Simulation summary

We ran isotropic Eliashberg theory in r2SCAN on Cu2BaAs2 [No. 139] and found that its superconducting temperature by isotropic Eliashberg theory in r2SCAN is 4.9 K.